{"compound": "Cs2AgInI6", "space_group": "Fm-3m", "method": "DFT-PBEsol", "atomic volume [Å³ per atom]": 40.2}
{"compound": "Mg2TiSiO6", "space_group": "R3", "method": "MACE-MPA-0 (machine-learned potential)", "atomic volume [Å³ per atom]": 9.8}